{"compound": "NbMoN2 (niobium molybdenum nitride)", "space_group": "Pmma", "method": "HSE", "density of states within about 0.4 eV of the Fermi energy [states/eV per atom]": 0.358}